DFT results

compound, symmetry, system, functional, result
Mn₂Hf₂N, "Cmmm, #65", constrained to the Hf₂Ti₂N lattice, PET-OMat-S (machine-learned potential), "VRH shear modulus G 61.35 GPa; aggregate Young's modulus Y (VRH) 145.4 GPa; ν (Hill average) 0.185; polycrystalline longitudinal sound velocity 4.067 km/s; speed of sound (shear waves, polycrystal) 2.528 km/s; Debye temperature from elastic constants 325.0 K"
SnHgSTe, "P2₁/m, #11", -, rMS-RPBEl, average DOS within approximately ±0.2 eV of the Fermi level 0.283 states/eV per atom